DFT results

[DFT (LDA)] ordered Sn0.4375Ge0.125Si0.4375 (#3), Sn-site Sb (site 4 of 5), 1/14 substitution: DOS near EF (about ±0.4 eV) = 0.179 states/eV per atom
[DFT (LDA)] AsBaSbZn2 (#129) (remark: without LO-TO splitting): highest-frequency Γ mode without LO–TO splitting = 178 1/cm